Simulation summary

With DFT-PBE, we obtain for BiSbS₃ [R3m] a computed Eg of 0.38 eV.
Calculations on the alpha-WB(110) surface (6.6 Å film) with DFT-PBE yield a computed Eg of 0.00 eV. As measured, bulk WB (I41/amd) has a band gap of 0 eV (a metal, no gap).